Calculated properties

## cubic Sc2O3, F replacing O next to the O vacancy, in the lowest form on its migration path
r²SCAN results
remark: a rival form or path lies close; not checked against measurements
relaxation volume (charge +1, Fermi level at the valence band top): 0.8 Å³
relaxation volume (charge +1, Fermi level at the conduction band bottom): 2.2 Å³

## bare Ir(111) substrate, ordered monolayer of the phosphonic acid C10H6F17O3P (R-PO(OH)2 → RPO3H* + ½ H2, R = 1H,1H,2H,2H-perfluorodecyl), 2.62 molecules per nm², 1 per cell
optB88-vdW on rev-vdW-DF2 geometries results
remark: this kind of calculation missed its lab check; such changes were mostly too negative; noisy by about 0.05 eV
change in work function on coating: -1.32 eV

## gaseous Hf(vinyl)(NMe2)3, name: tris(dimethylamido)(vinyl)hafnium
binary-encounter-Bethe (BEB) theory on G0W0 levels//ωB97X-D3(BJ) results
remark: not checked against measurements
peak total electron-impact ionization cross section: 37.2 Å²
electron energy at the peak of the ionization cross section: 71 eV

## amorphous In2O3 with an amorphous HfO2 overlayer, O atom (bonded to 1 N at 1.31 Å and 2 In at 2.26 to 2.34 Å; bonded to the added N; 1.7 Å into the amorphous In2O3 from the interface) at an O vacancy with 2 N in place of 2 O beside it (charge +5; spin moment 1 μB; 0.7 Å into the amorphous In2O3 from the interface) in a stack
r2SCAN ΔSCF on HSE06 geometries results
remark: atoms' shifts narrowly missed their lab check; one small model of the interface; the mean of any spin-split line; includes a wider rearrangement of the stack; an unsure alignment; atoms move off their sites; the defect has rebonded away from its first site
core-level O 1s binding-energy shift (relative to the mean line inside the amorphous In2O3 without the defect): 2.32 eV

## Rh interstitial in a-MgAl2O4, charge -1, Fermi level at mid-gap, mean over cells' lowest sites
r²SCAN results
remark: not checked against measurements; a learned potential made the glass
solution energy (against bulk Rh): 4.05 eV
solution energy (against a free Rh atom): -1.36 eV

## α-Al2O3 in R-3c, Cl on O's site next to La on Al's site, charge 0, spin 1/2, about C1 symmetry
PBEsol on HSE06 geometries results
remark: this charge is never the stable one
net spin on all the Al atoms: 0.32 electrons
net spin on all the Cl atoms: 0.04 electrons
net spin on all the La atoms: 0.24 electrons
net spin on all the O atoms: 0.41 electrons

## C-type Y2O3, Zr replacing Y next to the O vacancy, charge -1, on the Y site with 6 O at 2.25 to 2.33 Å
r²SCAN results
remark: such values missed their lab check, which had only other elements; the ground state's spin is unsure
initial-state Y 3d binding-energy shift from the perfect crystal (one atom 4.0 Å from the defect's centre): -0.29 eV
initial-state Y 3d binding-energy shift from the perfect crystal (one atom 4.5 Å from the defect's centre): -0.38 eV
initial-state Y 3d binding-energy shift from the perfect crystal (one atom 4.6 Å from the defect's centre): -0.34 eV
initial-state Y 3d binding-energy shift from the perfect crystal (one atom 4.8 Å from the defect's centre): -0.37 eV

## zinc-blende SiGe in F-43m, Mn on Si's site, an ordered alloy, charge +1, spin 1, about Td symmetry, nucleus: Si with 4 Ge at 2.40 Å, 7.86 Å from the atom with the most spin, mean of 12 alike
r2SCAN on HSE06 geometries results
remark: may be spin-contaminated
net spin on the atom (in its Voronoi cell): -0.011 electrons

## Sr,W-codoped polar orthorhombic Hf0.5Zr0.5O2 (Pca2₁) with 6.25% Sr and 6.25% W on the cation sites, stress-free, one quasi-random Hf14Zr14Sr2W2O64 cell, uniform polarization reversal through the tetragonal structure
r2SCAN+rVV10 results
mean travel of the anions relative to the cations: 0.549 Å
effective charge of an anion over its travel: -1.97 e

## zinc-blende AlAs in F-43m, interstitial P
G0W0@r2SCAN + r2SCAN relaxation energies results
remark: a lower state may be missing; the guest may have taken a host atom's site; a charge may not be stable; an unsure finite-size correction; may be too deep; not converged with the cell's size; not checked against measurements
transition level above valence band (+3/+1): 0.17 eV

## diamond (C), Ge substitutional next to a native C interstitial, charge -2, atom: Ge with 5 C at 1.80 to 2.05 Å, part of the defect
HSE06 ΔSCF on r2SCAN geometries results
remark: such values missed their lab check; one k-point can split like atoms by about 0.3 eV
core-level Ge 2p binding-energy shift (relative to Ge on C's site at charge 0): -2.70 eV

## tetragonal TiSrO3, Ir replacing Ti, net spin 1 μB at charge 0 and 0 μB at charge -1
HISS results
remark: depends on the cell's size; may include a distortion of the host itself; such values missed their lab check
relaxation energy (charge 0, from the geometry of charge -1): 0.91 eV
Huang Rhys factor (charge 0, from the geometry of charge -1): 19
effective phonon energy (charge 0, along the 0/-1 configuration coordinate): 37 meV
relaxation energy (charge -1, from the geometry of charge 0): 0.90 eV
Huang Rhys factor (charge -1, from the geometry of charge 0): 18
effective phonon energy (charge -1, along the 0/-1 configuration coordinate): 39 meV